Computed values

When Mn3CuFe6Al6 [C2, #5] is calculated with DFT-PBEsol (remark: doubtful), the mean distance from Mn to its 14 nearest neighbours is 2.596 Å and the mean distance from Cu to its 14 nearest neighbours is 2.599 Å. We ran DFT-r2SCAN on MnCr3Co4Ge4 [C2/m, #12] and found that its mean distance from Mn to its 14 nearest neighbours is 2.691 Å and its mean distance from Cr to its 14 nearest neighbours is 2.689 Å.